Computed values

LDA gives C4Br4S3 in P-1, No. 2 (remark: doubtful) a mean electron effective mass of 1.70 electron masses.
r2SCAN predicts that C5Cl3MnO5Sn in P21/c (-2% biaxial strain in the (001) plane) has a mean electron effective mass of 1.87 electron masses.
r2SCAN+D3(BJ) predicts that C4H5BrClN3 in P-1 (+4.5% biaxial strain in the (001) plane, other dimensions held) (remark: doubtful) has a mean electron effective mass of 3.80 electron masses.
rVV10 predicts that CCl2F3I in Cmce (-2.4% uniaxial strain along [001]) has a mean electron effective mass of 1.17 electron masses.
r2SCAN+rVV10 predicts that Zr3TiO8 in P-43m (at 5 GPa) (remark: doubtful) has a mean electron effective mass of 1.99 electron masses.
HSE06+D3 gives phosphonium bromide in P4/nmm, No. 129 a mean electron effective mass of 0.46 electron masses.
r2SCAN predicts that layered hexagonal MgMoN2 (under biaxial strain of +3% in the (0001) plane) has a mean electron effective mass of 0.53 electron masses.
r2SCAN predicts that Cu2AlInO4 in R-3m, No. 166 (keeping the Cu2InGaO4 lattice) has a mean electron effective mass of 0.66 electron masses.
TASK gives Sr4Li3AgTe4F4 in I-42m (-3% uniaxial strain along [110]) a mean electron effective mass of 0.42 electron masses.
HSE06+D3 predicts that C14H14Cl2N2O4Pt in C2/c, No. 15 (P = 4.5 GPa) has a mean electron effective mass of 2.75 electron masses.
optB88-vdW predicts that C4H9Cl2F3O3PSeSb in P21/c (on the lattice of C4H9Cl2F3O3PSSb) has a mean electron effective mass of 2.13 electron masses.
optB86b-vdW predicts that Xe in Fm-3m (at 4.5 GPa) has a mean electron effective mass of 0.44 electron masses.
PBEsol predicts that InAl2As3 in Imm2, No. 44 (under uniaxial strain of +2% in the [001] direction, other dimensions fixed) has a mean electron effective mass of 0.06 electron masses.
r2SCAN predicts that Cs2BaCd2Te4 in C2/m, No. 12 (remark: doubtful) has a mean electron effective mass of 0.28 electron masses.
mTASK gives SrTa2Sb2O11 in Cm, No. 8 a mean electron effective mass of 0.57 electron masses.
PBEsol gives Rb3K2CuAsP in R-3m, No. 166 (R-3m-ordered, unlike-pair fraction 100%) a mean electron effective mass of 0.21 electron masses.
rVV10 predicts that krypton in P63/mmc, No. 194 (P = 1 GPa) has a mean electron effective mass of 0.39 electron masses. In the lab, Kr (solid, Fm-3m) at ambient pressure shows an electron mass of 0.5 m_e (from Wannier series of methyl iodide impurity, impurity absorption spectra).
PBEsol+U gives NaLaHf2O6 in R3, No. 146 a mean electron effective mass of 1.38 electron masses.
LDA predicts that indium orthoarsenate in C2221, No. 20 has a mean electron effective mass of 0.32 electron masses.
r2SCAN predicts that an ultrathin sheet of WMoS3Te (biaxially strained in plane by +1.6%) has a mean electron effective mass of 0.39 electron masses.
LDA gives LaLiCdAs2 in P3m1, No. 156 (under biaxial strain of -0.75% in the (0001) plane) a mean electron effective mass of 0.43 electron masses.
PBEsol+U predicts that NaScO2 in R-3m has a mean electron effective mass of 0.46 electron masses.
EV93 gives calcium ferrite-type CaAl2O4 (P = 16 GPa) a mean electron effective mass of 0.88 electron masses.
r2SCAN gives barium fluosilicate in R-3, No. 148 a mean electron effective mass of 0.60 electron masses.
vdW-DF-cx gives ZnTlN3O6 in R3, No. 146 (remark: doubtful) a mean electron effective mass of 3.97 electron masses.
r2SCAN predicts that CsBe2I5 in C2, No. 5 has a mean electron effective mass of 0.49 electron masses.
PBEsol predicts that NaC9H7O7 in P-1, No. 2 (uniaxial [001] strain of -1.5%) (remark: doubtful: two programs disagree under PBEsol) has a mean electron effective mass of 6.12 electron masses.
PBEsol predicts that Na3CrI6 in P-31c, No. 163 has a mean electron effective mass of 5.29 electron masses.
rSCAN gives CH2As4 in P1, No. 1 (remark: doubtful) a mean electron effective mass of 0.35 electron masses.
LDA gives C26H8F4N4S2 in P21/c, No. 14 (P = 1.5 GPa) (remark: doubtful: the gap is so narrow that the bands may be inverted) a mean electron effective mass of 1.77 electron masses.
LDA predicts that chlorothiazide form I (C7H6ClN3O4S2) (+1.5% biaxial (001) strain at constant perpendicular cell length) (remark: doubtful) has a mean electron effective mass of 5.97 electron masses.
PBEsol gives Mg7S5Se2 in R-3m, No. 166 (-2.4% biaxial (0001) strain at constant perpendicular cell length) a mean electron effective mass of 0.33 electron masses.